Computed values

compound  symmetry  case  theory  result
iridium  Fm3̄m  Al-N pair (Al on Ir's site and interstitial N), 108-site supercell, pair separation 4.22 Å, 1 common host neighbor, N coordinated by 4 Ir  r2SCAN meta-GGA  excess relaxation volume of the pair over the two separated defects combined -0.3 Å3; maximum displacement d_max of the host atoms 0.30 angstrom; net Bader charge of aluminum 2.24 e; shortest Al-Ir interatomic distance 2.55 angstrom; displacement of Al from the ideal lattice site 0.08 angstrom; net Bader charge of nitrogen -0.85 e
copper  Fm3̄m  Mn-H pair (Mn on Cu's site and interstitial H), cell with 108 lattice sites, defect–defect distance 3.13 Å, 3 bridging host atoms, H 6-fold coordinated to Cu  r2SCAN meta-GGA  excess relaxation volume of the pair over the two separated defects combined 0.1 Å3; maximum displacement d_max of the host atoms 0.06 angstrom; net Bader charge of manganese 0.72 e; shortest Mn-Cu interatomic distance 2.55 angstrom; displacement of Mn from the ideal lattice site 0.03 angstrom; net Bader charge of hydrogen -0.28 e